Computed values

With r2SCAN, we obtain for a Fe_i center in monoclinic HfO2 (M_tot = 2 μ_B at q = 0, M_tot = 1 μ_B at q = -1) (remark: from an extrapolated curve; such barriers missed their lab check, and real ones can be far lower) a Marcus capture barrier (electron capture at charge 0) of 0.03 eV.